Simulation summary

Q: What does ωB97M-V//ωB97X-D3(BJ) give for dissociative electron attachment to gas-phase FeH₂(CO)₂ yielding FeH(CO)₂⁻ + H (remark: not checked against measurements; spin-contaminated)?
A: The thermodynamic threshold energy at 0 K is 1.01 eV.

Task: estimate the HSE06 hybrid DFT result for wurtzite GaN containing 12.5 at.% boron relative to total cations (σ = 0, single SQS configuration, Ga₄₂B₆N₄₈) (remark: not checked against measurements; functionals disagree widely).
Answer: electromechanical coupling coefficient k_t² 0.3 %

Task: estimate the r2SCAN meta-GGA result for wurtzite Al0.75Sc0.25N with Hf on 6.25% of the cation sites and compensating vacancies on 2.08% of the cation sites ((0001) film at +1% biaxial strain, one quasi-random Al32Sc12Hf3N48 cell) (remark: not checked against measurements).
Answer: static dielectric constant perpendicular to c at fixed strain 9.63 and static dielectric constant parallel to c at constant strain, ε∥^S 15.63

Task: estimate the DFT (PBEsol) result for interstitial oxygen in a stack of amorphous Al₂O₃ sandwiched between Pt(111) electrodes (distance to the outermost electrode plane 1.2 Å, interface 1, sheet density 9.9×10¹³ cm⁻²) (remark: one site in one model).
Answer: electrons donated by the defect to the electrode (Bader) -0.95 and QTAIM atomic charge of O -1.03 e

Q: What does DFT-LDA give for Pca2₁ Hf₀.₅Zr₀.₅O₂ with 6.25% Ti on the cation sites (film orientation (111), +3% biaxial strain, Hf₁₅Zr₁₅Ti₂O₆₄ simulation cell, one quasi-random structure) (remark: not checked against measurements)?
A: The ⟨ε∞⟩ is 5.43.

Task: estimate the PBEsol ΔSCF on r²SCAN geometries result for S on O's site next to interstitial N in monoclinic HfO2 (space group P21/c) (charge -3, on the O site with 3 Hf at 2.04 to 2.14 Å, atom: N with 4 Hf at 2.06 to 2.16 Å and 3 O at 2.41 to 2.59 Å, part of the defect) (remark: such values missed their lab check).
Answer: N 1s binding energy minus that of nitrogen substituting for oxygen in charge state -1 -0.61 eV

Task: estimate the ωB97M-V//r²SCAN+rVV10 result for an inhibitor layer of trimethoxy(phenyl)silane (bound by SiPh(OMe)3 + H* → SiC8H11O2* + CH4O) on amorphous SiO₂ with a methylated surface, used as a model of SiOCH, having 2.8 Si-CH₃ and 1.4 OH per square nanometer (1.45 nm² surface unit cell) (remark: r2SCAN+rVV10 missed its lab check on layers' densities and losses; another form might fill its gaps; one patch of a glass that a learned potential made; the slab may have a lower form; this layer may not form).
Answer: incremental reaction energy per molecule from 0 to 0.7 molecules per nm² -0.82 eV and incremental reaction energy per molecule from 0.7 to 1.4 molecules per nm² 0.34 eV

Task: estimate the r²SCAN+rVV10 result for an MFM capacitor at 0 V (ferroelectric: tetragonal P4mm KNbO₃ (001), both electrodes: Ir (001)) (17 cation planes thick, ending in NbO2, fcc Ir strained to fit the film, abrupt single-domain model, planes counted from the interface that the polarization points away from) (remark: not checked against measurements).
Answer: average cation Bader charge in cation layer 13 2.86 e, average cation Bader charge in cation layer 14 0.83 e, average cation Bader charge in cation layer 15 2.84 e, average cation Bader charge in cation layer 16 0.83 e and average cation Bader charge in cation layer 17 2.44 e